rev-vdW-DF2//r2SCAN+rVV10 run on bare (110) face of molybdenum, reaction MoOF4 → MoOF4* (between the inhibitors) at a full inhibitor layer of butanethiol (bound by BuSH → C4H9S* + ½ H2; 5.9 per nm²), less one molecule per cell,, simulation cell cross-section 1.54 nm² (remark: not checked against measurements; other bonds change too; the inhibitors move aside, over an unknown barrier) finished: reaction energy from the separated reactants to the adsorbed products = -2.81 eV
HSE06-D3(BJ)//r2SCAN+rVV10 run on amorphous HfO2 with 6.7 OH per nm², reaction HfCp2Me2 → Hf(C5H5)2Me* + Me* (HfCp2Me2 = bis(cyclopentadienyl)dimethylhafnium), 1.19 nm² cell (remark: r2SCAN+rVV10 missed its lab check on barriers; a lower path may exist; one patch of a glass that a learned potential made) finished: ETS − EIS, with the adsorbed state as initial state (IS) = 1.39 eV, transition-state energy relative to the separated reactants = -0.11 eV
LAK on r2SCAN geometries run on a-InGaZnO4 model prepared by cooling at 270 K/ps, Ga atom (bonded to 4 O at 1.82 to 1.90 Å), melt-quench model no. 1, without defects (remark: such values missed their lab check; a learned potential made the glass) finished: nuclear quadrupole coupling constant C_Q of ⁷¹Ga = 15.2 MHz
DD-PBE0 on HSE06 geometries run on alpha-quartz SiO2 (P3221), interstitial Ir, charge +1, spin 1, about C2 symmetry, nucleus: Si with 4 O at 1.59 to 1.67 Å, 2.87 Å from the atom with the most spin, mean of 2 alike (remark: the isotropic part lacks core polarization) finished: Fermi-contact hyperfine coupling a for silicon-29 = 1.52 MHz, anisotropic ²⁹Si hyperfine constant b (A∥ = a + 2b) = -0.49 MHz
r2SCAN with HSE06 band edges run on silicon, oxygen interstitial defect, dopant-favourable growth limit, μ_O − μ_O(elemental) = -4.53 eV (remark: a lower state may be missing; not checked against measurements) finished: energy of formation for net charge 0 with the electron chemical potential at the VBM = 1.89 eV, defect formation energy E^f for a mid-gap Fermi level = 1.89 eV
RPBE on rescaled rev-vdW-DF2 geometries run on Ru(10-10) with one top-layer Ru atom replaced by In (remark: the same calculation in rev-vdW-DF2 missed its lab check on pure metals) finished: substitution energy E_sub with InH3 gas minus 3/2 H2 as the In reservoir and solid Ru as the Ru reservoir = -2.95 eV, energy of the impurity at this site relative to the same kind of site 4.6 Å deep (negative means more stable here) = -2.38 eV